First-principles data

r²SCAN predicts that the cubic Mn6IrGa (100) surface in Fm-3m has a γ_surf of 1.74 J m-2.
r²SCAN gives the tetragonal Fe9Si (001) surface in I41/a a γ_surf of 2.46 J m-2.
r²SCAN gives the monoclinic Sc2PdGe (012) surface in P21/m a γ_surf of 1.21 J m-2.
r2SCAN+rVV10 gives the triclinic CdBr2Cl3 (012) surface in P1 (remark: may be polar) a γ_surf of 0.21 J m-2.
r2SCAN+rVV10 gives the monoclinic Mg3In4Te9 (100) surface in C2 a γ_surf of 0.49 J m-2.
r²SCAN predicts that the (010) surface of Y2O2(CN2) in Immm has a γ_surf of 0.67 J m-2.
r²SCAN gives the tetragonal Mn4Pt2Zn2C (001) surface in P4/mmm a γ_surf of 1.36 J m-2.
r²SCAN gives the rhombohedral Be3B6C2 (0001) surface in R-3c a γ_surf of 0.22 J m-2.
r²SCAN gives a (10-1)-oriented surface of triclinic K4PbO3(O2) in P-1 a γ_surf of 0.33 J m-2.
r²SCAN gives the (001) surface of CaBe4CN2 in P4/mmm (remark: may be polar) a γ_surf of 3.63 J m-2.
r²SCAN gives the orthorhombic RbF (151) surface in Cmcm (remark: perhaps lowered by a distortion) a γ_surf of 0.27 J m-2.
GGA-PBEsol predicts that the tetragonal LiFeAs (001) surface in P4/nmm has a γ_surf of 0.40 J m-2.
r²SCAN gives the C15 ScNi2 (211) surface (nonmagnetic calculation) a γ_surf of 2.10 J m-2.
r2SCAN+rVV10 predicts that the rhombohedral Li3CaCuTe3 (10-14) surface in R3m has a γ_surf of 0.38 J m-2.
r²SCAN predicts that the rhombohedral ScTi4Mn2 (10-11) surface in R-3m has a γ_surf of 1.80 J m-2.
r2SCAN+rVV10 predicts that the tetragonal Cu4AlTe5 (231) surface in I-4 has a γ_surf of 0.52 J m-2.